Computed values

amorphous In-Ga-Zn-O (In:Ga:Zn = 5:1:6), O atom (bonded to 1 In and 3 Zn; 3.81 Å from the defect) at interstitial H (charge -1; as a hydroxyl; nearest metals Zn at 2.3 Å, Zn at 2.6 Å, In at 2.7 Å, In at 2.9 Å and In at 2.9 Å) | HSE06 on r2SCAN geometries (remark: such values missed their lab check; a learned potential made the glass; it may ionize in a larger cell; metals trap two of the electrons, and in HSE06 such forms are almost never as stable as charge +1; includes a lasting rearrangement of the glass) | quadrupole coupling C_Q of ¹⁷O -2.91 MHz
amorphous oxide of In and Zn in the atomic ratio 1:2, O atom (bonded to 2 In and 2 Zn; 3.83 Å from the defect) at interstitial H (charge +1; as a hydroxyl; nearest metals In at 2.5 Å, In at 2.5 Å, In at 2.6 Å, In at 2.7 Å and In at 3.5 Å) | r²SCAN (remark: not checked against measurements; a learned potential made the glass; includes a lasting rearrangement of the glass; without the cell's charged background, about 0.2 eV higher per unit of positive charge; with the core hole its sign may differ) | initial-state O 1s binding-energy shift (relative to its element's mean in the defect-free film) 0.06 eV | initial-state O 1s binding-energy shift (relative to the same atom without the defect) 0.22 eV
SiMe4 adsorbed on amorphous Al2O3 with 7.2 F per nm², coverage 0.90 per nm², intact | RPBE-D3//r2SCAN+rVV10 (remark: not checked against measurements; one small patch, and a learned potential made the glass; the surface is metastable, as it has a lower form) | adsorption energy (negative if bound) -0.59 eV
dimerized Si(100) (2×1) fully covered by NH2/H pairs, one per dimer, with the NH2 groups in line along one side of the row, intact adsorbed AlMe3, surface coverage 0.85 nm⁻² | r2SCAN on r2SCAN+rVV10 geometries | shift of the vacuum level by the adsorbate (relative to the adsorbate-free surface) 0.76 eV
AlN:Be,Zr (12.5 and 12.5 cat%, respectively), layered hexagonal structure with the layers fixed flat, unstressed, disorder represented by a single Al36Be6Zr6N48 quasirandom cell | r2SCAN+rVV10 | effective coordination number of Al 4.3 | mean bond length of Al 1.936 Å | effective coordination number of Zr 4.6 | mean bond length of Zr 2.078 Å | effective coordination number of Be 3.5 | mean bond length of Be 1.846 Å
isolated Ag atom on a WSe2 monolayer under 1.5% in-plane biaxial tensile strain | HSE06//r2SCAN+rVV10 (remark: the same calculation in r2SCAN+rVV10 missed its lab check on barriers) | hopping diffusion barrier in the easiest direction 0.044 eV
α-cristobalite SiO2(101) terminated by 4.9 non-geminal single silanol groups per nm², reaction O-SiH2I* + H2O → O-SiH2(OH)* + HI (co-reactant's ligand exchange; following O-H* + SiH2I2 → O-SiH2I* + HI; the grafted Si is bonded to one O of the surface), 1.63 nm² simulation cell | transition-state theory on ωB97M-V//r2SCAN+rVV10 with a CCSD(T) cluster correction (remark: r2SCAN+rVV10 missed its lab check on barriers) | log10 of the rate constant of crossing the barrier in s⁻¹ (from the adsorbed state, 300 °C) 5.9 | log10 of the rate constant of crossing the barrier in s⁻¹ (from the adsorbed state, 400 °C) 6.8
gas-phase dissociation Hf(OMe)3(OSiMe3)⁺ → Hf(OMe)2(OSiMe3) + OCH3⁺ (rearranged) | ωB97M-V//ωB97X-D3(BJ) (remark: not checked against measurements) | dissociation energy at 0 K 3.49 eV
In2O3 in the amorphous state, one He atom, at one cell's bottleneck, in a ring of 4 In and 4 O atoms, centred 1.41 Å from the nearest atom of the undisturbed glass, closest contact He to In 2.17 Å | r2SCAN+rVV10 (remark: a learned potential made the glass; bonds of the glass change) | length of the hop over the barrier 2.6 Å | largest net move of an atom of the glass in the hop over the barrier 0.9 Å | barrier of that single hop from its shallower side (at coarser settings) 0.18 eV | barrier of that single hop from its deeper side (at coarser settings) 0.81 eV
bare InN(11-20) surface, reaction H2O(g) → OH* + H* (dissociative adsorption; OH goes to the In atom and H to the N atom) at two bonded surface atoms (bare In and bare N), 1.40 nm² simulation cell | transition-state theory on r2SCAN+rVV10 (remark: this method missed its lab check on barriers; a higher saddle may lie on the way) | log10 of the rate constant of crossing the barrier in s⁻¹ (from the adsorbed state, 400 °C) 7.1 | log10 of the rate constant of crossing the barrier in s⁻¹ (from the adsorbed state, 550 °C) 8.3 | log10 of the rate constant of crossing the barrier in s⁻¹ (from the adsorbed state, 700 °C) 9.1
reaction 2 WOCl4(g) + 3 H2(g) → W(s) + WO2Cl2(g) + 6 HCl(g) | rev-vdW-DF2 (remark: this method missed its lab check, putting depositions too far uphill) | electronic reaction energy 1.88 eV | reaction free energy with each gas at 1 bar (200 °C) 0.36 eV | reaction free energy with each gas at 1 bar (300 °C) 0.05 eV | reaction free energy with each gas at 1 bar (400 °C) -0.26 eV
fragmentation of surface-bound SiF3N(CH3)2 into N(CH3)2 and SiF3 adsorbates on ZrSi2(021) (Si as the terminating layer, unit cell edges c < a < b) | harmonic transition-state theory on optB88-vdW//rev-vdW-DF2 (remark: the same calculation in rev-vdW-DF2 missed its lab check on barriers; DFT didn't follow the whole path) | log10 of the forward rate constant in s⁻¹ (200 °C) 5.0 | log10 of the forward rate constant in s⁻¹ (300 °C) 6.0 | log10 of the forward rate constant in s⁻¹ (400 °C) 6.7 | log10 of the backward rate constant in s⁻¹ (300 °C, per site at unit coverages) -2.4 | log10 of the reaction probability per collision from the gas (300 °C) -5.7
amorphous SiO2 between TiN(001) electrodes with 1.7 more O per nm², O atom (bonded to 1 Si at 1.59 Å and 1 Ti at 1.88 Å with an angle of 148°; 3.2 Å from the defect's centre; 2.1 Å into the amorphous SiO2 from the electrode's outer plane) at O on N's site (in the electrode's outer plane) in a stack | r²SCAN (remark: one small model of the interface) | Bader charge of O (ground state) -1.47 e | gain of electrons on the atom with a core hole (in the bands within about 1 eV of the Fermi level) -0.01
Ti(CH3)Cl3/(CH3)2NNH2 thermal ALD of TiN (Ti(CH3)Cl3 dosed first) on N/Ti-terminated TiN(100), doses: 10 Pa for 2 s then 100 Pa for 10 s, with 5 s purges | a mean-field microkinetic model on rev-vdW-DF2 (worse than guessing on published processes) (remark: this model missed its lab check; the model lacks some of a nitride's states, so a lack of growth may be false; growth from the precursor alone may be false; the model has no sink for the precursor's carbon, so any that stays limits growth; no growth of TiN; that may be false, as this functional puts deposition too far uphill) | net N growth per cycle (100 °C) 0.00 atoms/nm² | net Ti growth per cycle (100 °C) 0.00 atoms/nm² | net N growth per cycle (200 °C) 0.00 atoms/nm² | net Ti growth per cycle (200 °C) 0.00 atoms/nm² | net N growth per cycle (300 °C) 0.00 atoms/nm² | net Ti growth per cycle (300 °C) 0.00 atoms/nm²
amorphous oxide of In and Ga in the atomic ratio 1:2, Ga atom (bonded to 5 O; 3.38 Å from the defect) at interstitial H (charge -1; as a hydroxyl; nearest metals Ga at 2.4 Å, Ga at 2.4 Å, Ga at 2.5 Å, Ga at 2.7 Å and In at 2.9 Å) | r²SCAN (remark: such values missed their lab check; a learned potential made the glass; metals trap two of the electrons, and in HSE06 such forms are almost never as stable as charge +1; includes a lasting rearrangement of the glass) | quadrupole coupling C_Q of ⁷¹Ga -19.2 MHz | field-gradient asymmetry η 0.70
the reaction AlH(CH3)2* → Al(CH3)2* + H* on Al-terminated RuAl(100) precovered with 3.1 (Cp) per nm², 1.61 nm² cell | r2SCAN+rVV10//rev-vdW-DF2 (remark: this method puts whole depositions too far uphill; an adsorbed state may be short-lived) | reaction energy (each species adsorbed separately) -0.02 eV